When the reaction Ni(iPr-amd)* → Ni(CH3CH(CH3)NC(CH2)NCH(CH3)CH3)* + H* on Si-terminated NiSi2(111) (iPr-amd: N,N'-diisopropylacetamidinate) is calculated with harmonic transition-state theory on rev-vdW-DF2 (remark: this method missed its lab check on barriers; the barrier may be too low, as DFT didn't follow the whole path), the log10 of the forward rate constant in s⁻¹ (200 °C) is -1.4, the log10 of the forward rate constant in s⁻¹ (300 °C) is 1.0, the log10 of the forward rate constant in s⁻¹ (400 °C) is 2.8 and the log10 of the backward rate constant in s⁻¹ (300 °C, per site at unit coverages) is 7.0.
We ran harmonic transition-state theory on r²SCAN+rVV10//rev-vdW-DF2 on the adsorbate reaction HBr* + O* ⟶ OH* + Br* on the (321) surface of molybdenum (remark: the same calculation in rev-vdW-DF2 missed its lab check on barriers) and found that its log10 of the forward rate constant in s⁻¹ (200 °C, per site at unit coverages) is 11.4, its log10 of the forward rate constant in s⁻¹ (300 °C, per site at unit coverages) is 11.6, its log10 of the forward rate constant in s⁻¹ (400 °C, per site at unit coverages) is 11.7 and its log10 of the backward rate constant in s⁻¹ (300 °C, per site at unit coverages) is -6.0.
We ran harmonic transition-state theory on r²SCAN+rVV10//rev-vdW-DF2 on the reaction Rh(C2H4)2(Cp)* → Rh(cyclo[CCHCHCHCH])(C2H4)2* + H* on Rh(111) precovered with 1.9 (Cp) per nm² (surface cell area 1.57 nm²) (remark: the same calculation in rev-vdW-DF2 missed its lab check on clean surfaces' barriers; the slab's lower magnetic state isn't used; may be too fast, as any rise to the separated fragments isn't counted) and found that its log10 of the forward rate constant in s⁻¹ (200 °C) is 10.0, its log10 of the forward rate constant in s⁻¹ (300 °C) is 10.5 and its log10 of the forward rate constant in s⁻¹ (400 °C) is 10.9.
We ran harmonic transition-state theory on rev-vdW-DF2 on SiCH3* → CH3* + Si* on the Al-terminated θ-CuAl2(001) surface (remark: this method missed its lab check on barriers) and found that its log10 of the forward rate constant in s⁻¹ (200 °C) is 4.6, its log10 of the forward rate constant in s⁻¹ (300 °C) is 6.0, its log10 of the forward rate constant in s⁻¹ (400 °C) is 7.0 and its log10 of the backward rate constant in s⁻¹ (300 °C, per site at unit coverages) is 3.8.
We ran harmonic transition-state theory on optB88-vdW//rev-vdW-DF2 on the reaction OH* → H* + O* on Ru(10-15) precovered with 8.9 O per nm² (1.35 nm² cell) (remark: the same calculation in rev-vdW-DF2 missed its lab check on clean surfaces' barriers; the layer rearranges into a higher form than its reference, and a lower one may exist; the barrier may be too high, as the path starts above the reactants' lowest state; the search may have missed a lower arrangement of the layer) and found that its log10 of the forward rate constant in s⁻¹ (200 °C) is 0.6, its log10 of the forward rate constant in s⁻¹ (300 °C) is 2.7, its log10 of the forward rate constant in s⁻¹ (400 °C) is 4.3 and its log10 of the backward rate constant in s⁻¹ (300 °C, per site at unit coverages) is 9.1.
When the dissociation of adsorbed Al(CH3)2ClF into adsorbed Al(CH3)2F and Cl on the Al/Ir-terminated IrAl(110) surface is calculated with harmonic transition-state theory on rev-vdW-DF2 (remark: this method missed its lab check on barriers; only an estimate, as no saddle converged), the log10 of the forward rate constant in s⁻¹ (200 °C) is 7.5, the log10 of the forward rate constant in s⁻¹ (300 °C) is 8.4, the log10 of the forward rate constant in s⁻¹ (400 °C) is 9.1 and the log10 of the backward rate constant in s⁻¹ (300 °C, per site at unit coverages) is 4.3.
We ran harmonic transition-state theory on r²SCAN+rVV10//rev-vdW-DF2 on the surface step AlH3* + ScCl3* → AlH3Cl* + ScCl2* on the Al/Sc-terminated (111) face of Al3Sc (remark: the same calculation in rev-vdW-DF2 missed its lab check on barriers; the saddle is only one stage's, and another may be higher; DFT didn't follow the whole path) and found that its log10 of the forward rate constant in s⁻¹ (200 °C, per site at unit coverages) is 1.2, its log10 of the forward rate constant in s⁻¹ (300 °C, per site at unit coverages) is 3.4 and its log10 of the forward rate constant in s⁻¹ (400 °C, per site at unit coverages) is 5.0.
When CH3N* → CH3* + N* on the Al-terminated Al3Ti(110) surface is calculated with harmonic transition-state theory on r²SCAN+rVV10//rev-vdW-DF2 (remark: the same calculation in rev-vdW-DF2 missed its lab check on barriers), the log10 of the forward rate constant in s⁻¹ (200 °C) is -6.3, the log10 of the forward rate constant in s⁻¹ (300 °C) is -2.8, the log10 of the forward rate constant in s⁻¹ (400 °C) is -0.4 and the log10 of the backward rate constant in s⁻¹ (300 °C, per site at unit coverages) is -3.2.